Computed values

* potassium barium aluminum fluoride KBaAlF$_{6}$ (F$\bar{4}$3m), temperature: 300: Boltzmann equation in PET-MAD, on a structure that the potential relaxed and DFT didn't relative coherence contribution to the lattice thermal conductivity at 300 K (BTE, machine-learned potential) 11 %, Γ$_{4ph}$/Γ$_{total}$ of heat-carrying modes (300 K, BTE, ML potential) 20 %, phonon MFP at 50% of cumulative κ$_{L}$ at 300 K from the Boltzmann transport equation with an MLIP 10.7 nm